DFT results

## beta-MoTe2
r²SCAN + SOC results
remark: The undoped crystal's own electrons and holes change the coefficient by 10 μV/K or more up to 10²⁰ per cm³ at 300 K, up to 10²¹ at 600 K and up to 10²¹ at 900 K, and the second set's often at heavier doping and lower temperature too. Those values, of which some even have their sign reversed, hang on the overlap, and on giving electrons and holes the same relaxation time. r2SCAN can close a real gap
intrinsic S at T = 300 K along the principal axis with the second-largest σ: -9 μV K⁻¹

## trigonal In4Sb2S9 (P-3c1)
r²SCAN + SOC results
remark: The undoped crystal's own electrons and holes change the coefficient by 10 μV/K or more up to 10¹⁸ per cm³ at 900 K, and the second set's often at heavier doping and lower temperature too. Those values hang on the gap, and on giving electrons and holes the same relaxation time. r2SCAN usually makes a gap too narrow. HSE06 gives these bands a gap of 1.43 eV
intrinsic Seebeck coefficient along the a axis at 600 K: -582 μV K⁻¹
intrinsic Seebeck coefficient along the a axis at 900 K: -432 μV K⁻¹
c-axis Seebeck coefficient αc (undoped, T = 900 K): -13 μV K⁻¹

## HgS (P63/m)
r²SCAN + SOC results
remark: The undoped crystal's own electrons and holes change the coefficient by 10 μV/K or more up to 10¹⁸ per cm³ at 300 K, up to 10¹⁹ at 600 K and up to 10²⁰ at 900 K, and the second set's often at heavier doping and lower temperature too. Those values, of which some even have their sign reversed, hang on the gap, and on giving electrons and holes the same relaxation time. r2SCAN usually makes a gap too narrow. HSE06 gives these bands a gap of 0.67 eV
c-axis Seebeck coefficient αc (undoped, T = 300 K): -15 μV K⁻¹

## triclinic ordered Ba2SiTe2.5Se1.5 (P1)
HSE06 + SOC results
S_undoped(900 K): -96 μV K⁻¹

## Zr2N2S (P63/mmc)
HSE06 + SOC results
S_undoped(900 K): -124 μV K⁻¹

## monoclinic ordered SnSe0.2S0.8 (C2/m)
r²SCAN + SOC results
remark: The undoped crystal's own electrons and holes change the coefficient by 10 μV/K or more up to 10¹⁹ per cm³ at 300 K, up to 10²⁰ at 600 K and up to 10²⁰ at 900 K, and the second set's often at heavier doping and lower temperature too. Those values, of which some even have their sign reversed, hang on the gap, and on giving electrons and holes the same relaxation time. r2SCAN usually makes a gap too narrow. HSE06 gives these bands a gap of 0.13 eV
intrinsic S at T = 600 K along the principal axis with the second-largest σ: -30 μV K⁻¹
intrinsic S at T = 900 K along the principal axis with the second-largest σ: -15 μV K⁻¹
thermoelectric power of the undoped crystal along its least conducting principal axis at 900 K: -20 μV K⁻¹

## rhombohedral InBi3Se6 (R3m)
r²SCAN + SOC results
remark: The undoped crystal's own electrons and holes change the coefficient by 10 μV/K or more up to 10¹⁸ per cm³ at 300 K, up to 10¹⁹ at 600 K and up to 10²⁰ at 900 K, and the second set's often at heavier doping and lower temperature too. Those values, of which some even have their sign reversed, hang on the gap, and on giving electrons and holes the same relaxation time. r2SCAN usually makes a gap too narrow. HSE06 gives these bands a gap of 0.29 eV
c-axis Seebeck coefficient αc (undoped, T = 600 K): 133 μV K⁻¹
c-axis Seebeck coefficient αc (undoped, T = 900 K): 172 μV K⁻¹

## hexagonal CdBaGe (P63/mmc)
r²SCAN + SOC results
remark: The undoped crystal's own electrons and holes change the coefficient by 10 μV/K or more up to 10²⁰ per cm³ at 300 K, up to 10²⁰ at 600 K and up to 10²⁰ at 900 K, and the second set's often at heavier doping and lower temperature too. Those values, of which some even have their sign reversed, hang on the overlap, and on giving electrons and holes the same relaxation time. r2SCAN can close a real gap. HSE06 gives these bands no gap
S_undoped(900 K): -1 μV K⁻¹

## monoclinic Sr3Ge2N2 (P21/m)
HSE06 + SOC results
S_undoped(600 K): -6 μV K⁻¹
S_undoped(900 K): -9 μV K⁻¹

## Ba2Ca2BiSbS (I4mm)
HSE06 + SOC results
S_undoped(300 K): 7 μV K⁻¹

## rhombohedral ordered Sn0.2Ge0.8Te0.8Se0.2 (R3m)
r²SCAN + SOC results
remark: The undoped crystal's own electrons and holes change the coefficient by 10 μV/K or more up to 10¹⁸ per cm³ at 600 K and up to 10¹⁹ at 900 K, and the second set's often at heavier doping and lower temperature too. Those values hang on the gap, and on giving electrons and holes the same relaxation time. r2SCAN usually makes a gap too narrow. HSE06 gives these bands a gap of 0.61 eV
c-axis Seebeck coefficient αc (undoped, T = 300 K): -402 μV K⁻¹
c-axis Seebeck coefficient αc (undoped, T = 600 K): -190 μV K⁻¹
c-axis Seebeck coefficient αc (undoped, T = 900 K): -105 μV K⁻¹

## GeP7 (P21/c)
HSE06 + SOC results
intrinsic S at T = 600 K along the principal axis with the second-largest σ: 38 μV K⁻¹